Calculated properties

Ti3Nb2Al3 (space group P63/mcm)
functional: vdW-DF-C09
remark: doubtful: it includes the strain energy of another functional's geometry
enthalpy of formation: -0.21 eV per atom

Bi2TiAlO6 (space group P4/mmm)
functional: revPBE
enthalpy of formation: -1.89 eV per atom